Simulation summary

Calculations on the removal of one surface atom as InCl3(g) on rearranged form of amorphous InGaZnO4 with OH, after adsorbing 6.9 HCl per nm² (1.16 nm² cell) with r2SCAN+rVV10 (remark: not checked against measurements; a rebuilt layer, which a real surface needn't reach; an upper bound; one patch of a glass that a learned potential made) yield a removal energy at the easiest site found, with any ligands taken from the surface of 3.74 eV.
With rev-vdW-DF2//r2SCAN+rVV10, we obtain for the removal of one surface atom as SrF2(g) on initially bare tetragonal SrTiO3(001), TiO2-ended, after adsorbing 7.4 HF per nm² (1.21 nm² cell) (remark: not checked against measurements; a rebuilt layer, which a real surface needn't reach; an upper bound) a removal energy at the easiest site found, with any ligands taken from the surface of 4.88 eV.
With HSE06//r2SCAN+rVV10, we obtain for the removal of one surface atom as NH3(g) on β-Si$_{3}$N$_{4}$(10$\bar{1}$0) with 4.5 NH$_{2}$ and 4.5 NH per nm², after adsorbing 0.8 HF per nm² (1.32 nm² surface cell) (remark: not checked against measurements; an upper bound) a removal energy at the easiest site found, with any ligands taken from the surface of 0.25 eV.
With rev-vdW-DF2//r2SCAN+rVV10, we obtain for the removal of one surface atom as Ge(g) on initially bare Ge(100), with buckled dimers (p(2×2)), after adsorbing 1.6 S per nm² (1.28 nm² cell) (remark: not checked against measurements; a rebuilt layer, which a real surface needn't reach; an upper bound) a removal energy at the easiest site found, with any ligands taken from the surface of 4.21 eV.
With rev-vdW-DF2//r2SCAN+rVV10, we obtain for the removal of one surface atom as GaBr3(g) on initially bare GaAs(110), after adsorbing 4.4 Br per nm² (1.35 nm² cell) (remark: not checked against measurements; a rebuilt layer, which a real surface needn't reach; an upper bound) a removal energy at the easiest site found, with any ligands taken from the surface of 2.80 eV.
With rev-vdW-DF2//r2SCAN+rVV10, we obtain for the removal of one surface atom as SiH4(g) on initially bare Si0.5Ge0.5(100), with buckled dimers (p(2×2)), after adsorbing 3.3 H per nm² (1.23 nm² cell) (remark: not checked against measurements; an upper bound; one random arrangement of the alloy) a removal energy at the easiest site found, with any ligands taken from the surface of 3.82 eV.
Calculations on the removal of one surface atom as H2O(g) on α-cristobalite SiO$_{2}$(101) in reconstructed form, with surface NH$_{2}$, after adsorption of 1.2 HF per nm² (1.63 nm² surface cell) with r2SCAN+rVV10 (remark: not checked against measurements; an upper bound; the surface is metastable, as it has a lower form) yield a removal energy at the easiest site found, with any ligands taken from the surface of 4.31 eV.
With RPBE//r2SCAN+rVV10, we obtain for the removal of one surface atom as NF3(g) on initially unpassivated ZrN(100) with fluorine adsorbed to an areal density of 7.2 atoms/nm² (0.84 nm² surface cell) (remark: not checked against measurements; an upper bound) a removal energy at the easiest site found, with any ligands taken from the surface of 13.94 eV.
Calculations on the removal of one surface atom as CF2(g) on initially bare diamond(100), with symmetric dimers (2×1), after adsorbing 11.9 HF per nm² (1.01 nm² surface cell) with HSE06//r2SCAN+rVV10 (remark: not checked against measurements; an upper bound; r2SCAN+rVV10's magnetism here may be an artefact) yield a removal energy at the easiest site found, with any ligands taken from the surface of 8.46 eV.
Calculations on the removal of one surface atom as H2O(g) on hydroxylated α-Al2O3(1-102), with 4.1 terminal OH and 4.1 bridging OH per nm², after adsorbing 1.6 HCl per nm² (1.22 nm² surface cell) with RPBE//r2SCAN+rVV10 (remark: not checked against measurements; an upper bound; the starting surface has a lower form) yield a removal energy at the easiest site found, with any ligands taken from the surface of 1.23 eV.
With rev-vdW-DF2//r2SCAN+rVV10, we obtain for the removal of one surface atom as H2O(g) on initially clean Cu$_{2}$O(111) with 4.8 adsorbed HBr molecules per nm² (1.24 nm² surface cell) (remark: not checked against measurements; a rebuilt layer, which a real surface needn't reach; an upper bound) a removal energy at the easiest site found, with any ligands taken from the surface of 0.64 eV.
With rev-vdW-DF2//r2SCAN+rVV10, we obtain for the removal of one surface atom as LaCl3(g) on hexagonal La$_{2}$O$_{3}$(0001) with 5.8 HCl nm⁻² adsorbed on the initially clean surface (1.20 nm² surface cell) (remark: not checked against measurements; a rebuilt layer, which a real surface needn't reach; an upper bound) a removal energy at the easiest site found, with any ligands taken from the surface of 5.53 eV.
With RPBE//r2SCAN+rVV10, we obtain for the removal of one surface atom as TiF4(g) on fluorinated anatase TiO2(001), with 4.7 terminal F per nm², after replacing 0.8 O per nm² by 2 F each (1.28 nm² cell) (remark: not checked against measurements; a rebuilt layer, which a real surface needn't reach; an upper bound) a removal energy at the easiest site found, with any ligands taken from the surface of 2.74 eV.
Calculations on the removal of one surface atom as NbBr3(g) on Br/Nb(110) with 4.3 Br atoms nm⁻² adsorbed on the originally clean surface (0.92 nm² surface cell) with rev-vdW-DF2//r2SCAN+rVV10 (remark: not checked against measurements; an upper bound) yield a removal energy at the easiest site found, with any ligands taken from the surface of 9.03 eV.
Calculations on the removal of one surface atom as WO2Br2(g) on (001) surface of monoclinic WO$_{3}$, bare at first, after ligand exchange of 1.8 O per nm² at a ratio of 2 Br per O (1.08 nm² surface cell) with rev-vdW-DF2//r2SCAN+rVV10 (remark: not checked against measurements; an upper bound) yield a removal energy at the easiest site found, with any ligands taken from the surface of 3.16 eV.
Calculations on the removal of one surface atom as NH3(g) on initially clean GaN(10$\bar{1}$0) with 3.0 adsorbed HBr molecules per nm² (0.99 nm² surface cell) with rev-vdW-DF2//r2SCAN+rVV10 (remark: not checked against measurements; an upper bound) yield a removal energy at the easiest site found, with any ligands taken from the surface of 5.33 eV.
With rev-vdW-DF2//r2SCAN+rVV10, we obtain for the removal of one surface atom as CuF(g) on F/Cu(100) with 3.9 F atoms nm⁻² adsorbed on the originally clean surface (1.01 nm² surface cell) (remark: not checked against measurements; an upper bound) a removal energy at the easiest site found, with any ligands taken from the surface of 3.36 eV.
With rev-vdW-DF2//r2SCAN+rVV10, we obtain for the removal of one surface atom as SiI(g) on 4H-SiC(0001) surface with every top-layer Si capped by one H, after 1.0 H per nm² are exchanged for I (0.98 nm² surface cell) (remark: not checked against measurements; an upper bound; on the hexagonally stacked one of this polytype's two terraces) a removal energy at the easiest site found, with any ligands taken from the surface of 9.08 eV.
With RPBE//r2SCAN+rVV10, we obtain for the removal of one surface atom as RhF3(g) on F/Rh(100) with 10.5 F atoms nm⁻² adsorbed on the originally clean surface (1.15 nm² surface cell) (remark: not checked against measurements; an upper bound) a removal energy at the easiest site found, with any ligands taken from the surface of 2.17 eV.
With rev-vdW-DF2//r2SCAN+rVV10, we obtain for the removal of one surface atom as HfF(g) on initially unpassivated HfN(100) with fluorine adsorbed to an areal density of 4.9 atoms/nm² (0.81 nm² surface cell) (remark: not checked against measurements; an upper bound; r2SCAN+rVV10's magnetism here may be an artefact) a removal energy at the easiest site found, with any ligands taken from the surface of 7.58 eV.
With rev-vdW-DF2//r2SCAN+rVV10, we obtain for the removal of one surface atom as AuO(g) on O/Au(111) with 20.6 O atoms nm⁻² adsorbed on the originally clean surface (0.87 nm² surface cell) (remark: not checked against measurements; a rebuilt layer, which a real surface needn't reach; an upper bound) a removal energy at the easiest site found, with any ligands taken from the surface of 4.86 eV.
With RPBE//r2SCAN+rVV10, we obtain for the removal of one surface atom as HfF4(g) on rearranged configuration of F-bearing a-HfO$_{2}$ after HF adsorption at 6.7 molecules/nm² (1.20 nm² surface cell) (remark: not checked against measurements; a rebuilt layer, which a real surface needn't reach; an upper bound; one patch of a glass that a learned potential made) a removal energy at the easiest site found, with any ligands taken from the surface of 0.94 eV.
Calculations on the removal of one surface atom as Ir(g) on O/Ir(100) with 13.6 O atoms nm⁻² adsorbed on the originally clean surface (1.18 nm² surface cell) with RPBE//r2SCAN+rVV10 (remark: not checked against measurements; an upper bound) yield a removal energy at the easiest site found, with any ligands taken from the surface of 8.28 eV.